Computed values

Calculations on Y8Zr in No. 139 with r2SCAN yield a volumetric mass density of 4.62 g cm⁻³.

Calculations on Ca3La4O9 in No. 146 with r2SCAN yield a volumetric mass density of 4.88 g cm⁻³.

Calculations on U3Co4Ge7 in No. 139 with r2SCAN yield a volumetric mass density of 10.3 g cm⁻³.

Calculations on W3O6(P2O7) in No. 11 with r²SCAN+U yield a volumetric mass density of 5.44 g cm⁻³.

Calculations on Y5Sn4 in No. 62 with r2SCAN yield a volumetric mass density of 5.97 g cm⁻³.

Calculations on Nd3CoGaS7 in P63 with r2SCAN yield a volumetric mass density of 4.95 g cm⁻³.

With r²SCAN+rVV10, we obtain for C16H20N10O8Zn in P-1 a volumetric mass density of 1.58 g cm⁻³.

Calculations on ZrCo4Au in No. 216 with r2SCAN yield a volumetric mass density of 10.8 g cm⁻³.